Calculations on NaLaRuH₆ (space group F4̄3m, No. 216) with TM yield a calculated smallest direct gap of 2.586 eV.

With MACE-MPA-0 (machine-learned potential), we obtain for ScPdCuZn (space group F4̄3m, No. 216) a bulk modulus K of 95 GPa.